Computed values

DFT-r2SCAN run on germanium selenide (GeSe), aluminum-on-germanium substitution in a sheet, x_Al = 6.25% finished: separation of the outermost nuclei along the surface normal = 1.646 angstrom, mean distance between the dopant and its 3 nearest neighbours = 2.434 angstrom, areal strain based on area per atom = 0.459 %
DFT-r2SCAN run on GeP, neutral P-on-Ge antisite in a sheet, 48-atom cell finished: separation of the outermost nuclei along the surface normal = 4.600 angstrom, average outward displacement of the defect's nearest neighbors = -0.068 angstrom, maximum host-atom displacement Δr_max = 0.110 angstrom
DFT-r2SCAN run on silicon disulfide (SiS2), gallium-on-silicon substitution in a sheet, x_Ga = 6.25% finished: separation of the outermost nuclei along the surface normal = 2.694 angstrom, mean distance between the dopant and its 6 nearest neighbours = 2.419 angstrom, areal strain based on area per atom = 0.307 %
DFT-r2SCAN run on In7GaSe8, neutral In vacancy (site 3 of 3) in a sheet, 32-atom cell finished: separation of the outermost nuclei along the surface normal = 5.928 angstrom, average outward displacement of the defect's nearest neighbors = -0.611 angstrom, maximum host-atom displacement Δr_max = 1.169 angstrom
HSE06+D3 run on H2Cd2O3 (P-3m1, no. 164), two-dimensional (2D) nanosheet, 1-layer finished: separation of the outermost nuclei along the surface normal = 6.870 angstrom, lattice parameter a = 3.428 angstrom
DFT-r2SCAN run on Zr2TaSe6, neutral Zr vacancy in a sheet, 36-atom cell finished: separation of the outermost nuclei along the surface normal = 3.171 angstrom, average outward displacement of the defect's nearest neighbors = 0.015 angstrom, maximum host-atom displacement Δr_max = 0.197 angstrom
DFT-r2SCAN run on ordered MoSSe0.5Te0.5, arsenic-on-sulfur substitution (site 2 of 2) in a sheet, x_As = 12.5% finished: separation of the outermost nuclei along the surface normal = 3.640 angstrom, mean distance between the dopant and its 3 nearest neighbours = 2.501 angstrom, areal strain based on area per atom = 1.476 %
DFT-r2SCAN run on AuCoF6, neutral Au vacancy in a sheet, 32-atom cell finished: separation of the outermost nuclei along the surface normal = 3.225 angstrom, average outward displacement of the defect's nearest neighbors = 0.379 angstrom, maximum host-atom displacement Δr_max = 0.658 angstrom
DFT-PBEsol run on BaSnBi2, (001) film, about 9 Å thick (on the ordered crystal's own axes), with As for the outermost Bi (remark: doubtful: the cells may differ in a second way, such as a distortion that only some of them made, so their differences needn't come from the stated change) finished: separation of the outermost nuclei along the surface normal = 6.578 angstrom
HSE06+D3 run on C3NH5Br (P-1, no. 2), two-dimensional (2D) nanosheet, 2L finished: separation of the outermost nuclei along the surface normal = 8.472 angstrom, mean interlayer d-spacing = 4.667 angstrom
DFT-r2SCAN run on Te2As2Se, neutral arsenic vacancy in a sheet, 60-atom host supercell (remark: doubtful: the cells may differ in a second way, such as a distortion that only some of them made, so their differences needn't come from the stated change) finished: separation of the outermost nuclei along the surface normal = 7.064 angstrom, average outward displacement of the defect's nearest neighbors = 0.171 angstrom, maximum host-atom displacement Δr_max = 0.468 angstrom
DFT-r2SCAN run on Pt4S3Se5, Bi substituting for Pt (site 4 of 4) in a sheet, 8.33% Bi finished: separation of the outermost nuclei along the surface normal = 2.988 angstrom, mean distance between the dopant and its 6 nearest neighbours = 2.780 angstrom, areal strain based on area per atom = 1.211 %
DFT-PBEsol run on NiCuC4N4, neutral carbon antisite on the nitrogen site in a sheet, 20-atom host supercell finished: separation of the outermost nuclei along the surface normal = 0.000 angstrom, average outward displacement of the defect's nearest neighbors = -0.045 angstrom, maximum host-atom displacement Δr_max = 0.064 angstrom
DFT-HSE06 run on HfSnPtSe6, neutral selenium antisite on the platinum site in a sheet, 36-atom host supercell finished: separation of the outermost nuclei along the surface normal = 3.104 angstrom, average outward displacement of the defect's nearest neighbors = 0.096 angstrom, maximum host-atom displacement Δr_max = 0.105 angstrom
HSE06+D3 run on CuC4NH3I (P-1), sheet, 2 layers finished: separation of the outermost nuclei along the surface normal = 12.31 angstrom, mean interlayer d-spacing = 6.871 angstrom
DFT-r2SCAN run on Mn2Ga2Se5, silicon-on-gallium substitution in a sheet, x_Si = 25% (remark: not the ground state) finished: separation of the outermost nuclei along the surface normal = 12.61 angstrom, mean distance between the dopant and its 4 nearest neighbours = 2.345 angstrom, areal strain based on area per atom = 1.815 %
DFT-r2SCAN run on tantalum carbosulfide (Ta2CS2), neutral carbon vacancy in a sheet, 35-atom host supercell finished: separation of the outermost nuclei along the surface normal = 5.570 angstrom, average outward displacement of the defect's nearest neighbors = 0.038 angstrom, maximum host-atom displacement Δr_max = 0.043 angstrom
DFT-HSE06 run on ordered In0.5Ga0.5S0.5Te0.5, neutral tellurium vacancy in a sheet, 36-atom host supercell finished: separation of the outermost nuclei along the surface normal = 5.135 angstrom, average outward displacement of the defect's nearest neighbors = -0.348 angstrom, maximum host-atom displacement Δr_max = 0.408 angstrom
DFT-HSE06 run on InGeS3, Te substituting for S in a sheet, 4.17% Te finished: separation of the outermost nuclei along the surface normal = 3.823 angstrom, average distance from the dopant site to its nearest neighbor = 2.533 angstrom, areal strain based on area per atom = 1.054 %
DFT-PBEsol run on copper sulfate (CuSO4), neutral oxygen vacancy (2-fold site) in a sheet, 24-atom host supercell finished: separation of the outermost nuclei along the surface normal = 3.189 angstrom, average outward displacement of the defect's nearest neighbors = -0.117 angstrom, maximum host-atom displacement Δr_max = 0.259 angstrom
DFT-r2SCAN run on ordered Hf0.5Zr0.5STe, neutral sulfur vacancy in a sheet, 36-atom host supercell finished: separation of the outermost nuclei along the surface normal = 3.780 angstrom, average outward displacement of the defect's nearest neighbors = 0.437 angstrom, maximum host-atom displacement Δr_max = 0.439 angstrom
DFT-r2SCAN run on Ta5Se2, neutral Ta vacancy (next to 14 Ta) in a sheet, 28-atom cell finished: separation of the outermost nuclei along the surface normal = 8.866 angstrom, average outward displacement of the defect's nearest neighbors = -0.034 angstrom, maximum host-atom displacement Δr_max = 0.106 angstrom
DFT-PBEsol run on SrAl2H2, slab model of the (11-20) surface, thickness of about 14 Å, with substitution of the outermost H by O finished: separation of the outermost nuclei along the surface normal = 11.96 angstrom, shortest interatomic distance between a substituted site and the remainder of the film = 1.713 angstrom
HSE06+D3 run on LaH2I (R-3m, no. 166), two-dimensional (2D) nanosheet, 2L finished: separation of the outermost nuclei along the surface normal = 19.32 angstrom, mean interlayer d-spacing = 11.45 angstrom
DFT-HSE06 run on ordered Sn0.75Ge0.25SSe, neutral selenium vacancy (site 1 of 4) in a sheet, 36-atom host supercell finished: separation of the outermost nuclei along the surface normal = 3.574 angstrom, average outward displacement of the defect's nearest neighbors = 0.160 angstrom, maximum host-atom displacement Δr_max = 0.363 angstrom
DFT-HSE06 run on silicon diarsenide (SiAs2), neutral silicon vacancy (site 1 of 2) in a sheet, 48-atom host supercell finished: separation of the outermost nuclei along the surface normal = 6.096 angstrom, average outward displacement of the defect's nearest neighbors = -0.570 angstrom, maximum host-atom displacement Δr_max = 1.278 angstrom
DFT-PBEsol run on SrAlSiH, slab model of the (11-20) surface, thickness of about 8 Å, with substitution of the outermost H by Br finished: separation of the outermost nuclei along the surface normal = 10.09 angstrom, shortest interatomic distance between a substituted site and the remainder of the film = 2.418 angstrom
DFT-HSE06 run on HfSn4S9Se, neutral sulfur vacancy (site 9 of 9) in a sheet, 30-atom host supercell finished: separation of the outermost nuclei along the surface normal = 3.782 angstrom, average outward displacement of the defect's nearest neighbors = 0.184 angstrom, maximum host-atom displacement Δr_max = 0.587 angstrom
DFT-r2SCAN run on Mg2SeI2, neutral selenium vacancy in a sheet, 35-atom host supercell finished: separation of the outermost nuclei along the surface normal = 6.542 angstrom, average outward displacement of the defect's nearest neighbors = -0.072 angstrom, maximum host-atom displacement Δr_max = 0.096 angstrom
DFT-PBEsol run on Na3H2I, (100) film, about 9 Å thick (on the ordered crystal's own axes), with Ag for the outermost Na finished: separation of the outermost nuclei along the surface normal = 6.813 angstrom, shortest interatomic distance between a substituted site and the remainder of the film = 1.772 angstrom
DFT-PBEsol run on PdCo2Ta4Se12, neutral tantalum antisite on the cobalt site in a sheet, 38-atom host supercell finished: separation of the outermost nuclei along the surface normal = 5.649 angstrom, average outward displacement of the defect's nearest neighbors = 0.184 angstrom, maximum host-atom displacement Δr_max = 0.554 angstrom
DFT-r2SCAN run on TiMn2S6, neutral sulfur vacancy (next to 2 Mn and 1 Ti) in a sheet, 27-atom host supercell finished: separation of the outermost nuclei along the surface normal = 2.917 angstrom, average outward displacement of the defect's nearest neighbors = 0.200 angstrom, maximum host-atom displacement Δr_max = 0.326 angstrom